First-principles data

ωB97M-V//ωB97X-D3(BJ) gives gaseous InF3(CO) (name: carbonyltrifluoroindium) an In 5s character of the excess-electron orbital in the fragmented anion of 50 %, a F 2p character of the excess-electron orbital in the fragmented anion of 22 %, an In 5p character of the excess-electron orbital in the fragmented anion of 20 %, a fraction of the fragmented anion's excess-electron orbital lying outside the occupied free-atom shells of 7 % and an RMS radius of the excess-electron orbital in the fragmented anion of 1.8 Å.